Calculated properties

G0W0@ωB97X-D3(BJ)//ωB97X-D3(BJ) run on gaseous SbI3, name: antimony triiodide finished: binding energy of occupied level 1 (counted from the highest, with levels of like energy grouped) = 9.2 eV
G0W0@ωB97X-D3(BJ)//ωB97X-D3(BJ) run on gaseous P(NHMe)3, name: tris(methylamino)phosphine finished: binding energy of occupied level 1 (counted from the highest, with levels of like energy grouped) = 8.1 eV, binding energy of occupied level 2 (counted from the highest, with levels of like energy grouped) = 8.8 eV, binding energy of occupied level 3 (counted from the highest, with levels of like energy grouped) = 9.8 eV, binding energy of occupied level 4 (counted from the highest, with levels of like energy grouped) = 10.7 eV, binding energy of occupied level 5 (counted from the highest, with levels of like energy grouped) = 12.5 eV, binding energy of occupied level 6 (counted from the highest, with levels of like energy grouped) = 13.0 eV